First-principles data

Within PBEsol+DMFT, monoclinic MoZr$_2$N (C2/m) is found to have a largest persistent d-electron local moment in the paramagnet of 0.186 μB, a maximum equal-time d-shell moment of 1.788 μB and an effective mass enhancement of 1.091.
orthorhombic WPdPt (Cmcm) (+1.2% equibiaxial strain in (100)) was studied in PBEsol+DMFT, where its largest persistent d-electron local moment in the paramagnet equals 0.019 μB, its maximum equal-time d-shell moment equals 0.799 μB and its effective mass enhancement equals 1.014.
tetragonal HfTiCN (I4$_1$md) was studied in PBEsol+DMFT, where its largest persistent d-electron local moment in the paramagnet equals 0.070 μB, its maximum equal-time d-shell moment equals 1.480 μB and its effective mass enhancement equals 1.101.
Within PBEsol+DMFT, tetragonal TiSiO$_4$ (I4$_1$/a) is found to have a largest persistent d-electron local moment in the paramagnet of 0.000 μB and a maximum equal-time d-shell moment of 1.158 μB.
Within PBEsol+DMFT, tetragonal AgNi$_2$VS$_4$ (P$\bar{4}$2m) is found to have a largest persistent d-electron local moment in the paramagnet of 0.457 μB, a maximum equal-time d-shell moment of 1.765 μB and an effective mass enhancement of 1.971.
monoclinic ordered CuBr$_{1.5}$Cl$_{0.5}$ (Pm) was studied in PBEsol+DMFT (remark: doubtful: the run may have ended in a false, metastable or unconverged electronic or spin state), where its largest persistent d-electron local moment in the paramagnet equals 0.032 μB, its maximum equal-time d-shell moment equals 0.368 μB and its effective mass enhancement equals 1.005.
Within PBEsol+DMFT, orthorhombic TcPd$_2$PtO$_6$ (Cmmm) is found to have a largest persistent d-electron local moment in the paramagnet of 1.724 μB and a maximum equal-time d-shell moment of 2.183 μB.
Within PBEsol+DMFT, trigonal TiPtSe$_3$Te (P3m1) (with the lattice vectors of HfPtSe$_3$Te) is found to have a largest persistent d-electron local moment in the paramagnet of 0.154 μB, a maximum equal-time d-shell moment of 1.447 μB and an effective mass enhancement of 1.136.
KMnSe2 (I-4m2) was studied in PBEsol+DMFT, where its largest persistent d-electron local moment in the paramagnet equals 3.742 μB and its maximum equal-time d-shell moment equals 3.914 μB.
Within PBEsol+DMFT, Zr3NiO (Cmcm) is found to have a largest persistent d-electron local moment in the paramagnet of 0.050 μB, a maximum equal-time d-shell moment of 1.059 μB and an effective mass enhancement of 1.057.
HfNi3 (Pm-3m) (on the lattice of HfIr3) was studied in PBEsol+DMFT, where its largest persistent d-electron local moment in the paramagnet equals 0.022 μB, its maximum equal-time d-shell moment equals 1.030 μB and its effective mass enhancement equals 1.247.
cubic V$_3$W$_5$ (Im$\bar{3}$m) was studied in PBEsol+DMFT, where its largest persistent d-electron local moment in the paramagnet equals 0.080 μB, its maximum equal-time d-shell moment equals 1.780 μB and its effective mass enhancement equals 1.091.
orthorhombic NiPd$_2$O$_4$ (Cmmm) was studied in PBEsol+DMFT, where its largest persistent d-electron local moment in the paramagnet equals 1.314 μB, its maximum equal-time d-shell moment equals 1.584 μB and its effective mass enhancement equals 3.414.
Within PBEsol+DMFT, tetragonal MoS$_3$ (P4/ncc) is found to have a largest persistent d-electron local moment in the paramagnet of 0.057 μB and a maximum equal-time d-shell moment of 1.651 μB.
Within PBEsol+DMFT, hexagonal CaRh$_3$SnGe (P$\bar{6}$m2) is found to have a largest persistent d-electron local moment in the paramagnet of 0.040 μB, a maximum equal-time d-shell moment of 1.123 μB and an effective mass enhancement of 1.089.
Within PBEsol+DMFT, tetragonal IrPt$_2$Pd (P4/mmm) (with the lattice vectors of CoPt$_2$Pd) is found to have a largest persistent d-electron local moment in the paramagnet of 0.052 μB, a maximum equal-time d-shell moment of 0.752 μB and an effective mass enhancement of 1.020.
antiperovskite Co$_3$InN was studied in PBEsol+DMFT, where its largest persistent d-electron local moment in the paramagnet equals 0.554 μB, its maximum equal-time d-shell moment equals 1.496 μB and its effective mass enhancement equals 2.161.
tetragonal La$_2$PdGa (P4/mmm) was studied in PBEsol+DMFT, where its largest persistent d-electron local moment in the paramagnet equals 0.017 μB, its maximum equal-time d-shell moment equals 0.739 μB and its effective mass enhancement equals 1.004.
β1-Ni$_3$Si was studied in PBEsol+DMFT, where its largest persistent d-electron local moment in the paramagnet equals 0.071 μB, its maximum equal-time d-shell moment equals 1.002 μB and its effective mass enhancement equals 1.479.
orthorhombic TiMoPt$_2$Al$_4$ (Pmmm) was studied in PBEsol+DMFT, where its largest persistent d-electron local moment in the paramagnet equals 0.353 μB, its maximum equal-time d-shell moment equals 1.725 μB and its effective mass enhancement equals 1.205.
Within PBEsol+DMFT, tetragonal LaCoP (I4$_1$md) (+1.6% equibiaxial strain in (001)) is found to have a largest persistent d-electron local moment in the paramagnet of 0.363 μB, a maximum equal-time d-shell moment of 1.459 μB and an effective mass enhancement of 1.466.
Zr2Co2FeNi (C2/m) (on the lattice of Zr2Co2NiPd) was studied in PBEsol+DMFT, where its largest persistent d-electron local moment in the paramagnet equals 1.067 μB, its maximum equal-time d-shell moment equals 2.068 μB and its effective mass enhancement equals 1.760.
orthorhombic TiMoCu$_2$ (Imm2) (with the lattice vectors of TiMoAl$_2$) was studied in PBEsol+DMFT, where its largest persistent d-electron local moment in the paramagnet equals 0.406 μB, its maximum equal-time d-shell moment equals 1.885 μB and its effective mass enhancement equals 1.238.
Within PBEsol+DMFT, CsCl-type FeSi is found to have a largest persistent d-electron local moment in the paramagnet of 0.108 μB, a maximum equal-time d-shell moment of 1.552 μB and an effective mass enhancement of 1.282.